Calculated properties

4H-SiC [P63mc], Fe on C's site, 4H polytype, quasi-cubic (k) C site, charge +2, 2 unpaired electrons, Fe relaxed off the site, no free-carrier scattering, 1e20 defects/cm³ by r2SCAN + T-matrix and Boltzmann transport (remark: this method missed its lab check on dopants that give free carriers; the defect's scattering is probably a little low; leaves out scattering by the defect's spin or reorientation; may not be converged in the phonon mesh) => lattice thermal conductivity at 300 K (perpendicular to c) 163 W/(m K), lattice thermal conductivity at 300 K (along c) 146 W/(m K)